| formula | symmetry | method | remark | result |
|---|---|---|---|---|
| Au2Ga2TeSe3 | C2 | r²SCAN | - | direction-averaged hole mass m_h (harmonic mean) 0.152 m0; maximum phonon frequency at Γ (simulation cell) 236.7 cm-1 |
| InAl2Se3 | C2/m, No. 12 | rVV10 | - | direction-averaged hole mass m_h (harmonic mean) 0.608 m0; G_Hill 13.68 GPa; modulus of elasticity (Hill average) 34.98 GPa; ν_H 0.278 |
| CdAl2SeTe3 | P1, No. 1 | vdW-DF-cx | doubtful | direction-averaged hole mass m_h (harmonic mean) 0.379 m0 |
| KZnSO4F | C2/c, No. 15 | GGA-PBEsol | doubtful | direction-averaged hole mass m_h (harmonic mean) 3.254 m0 |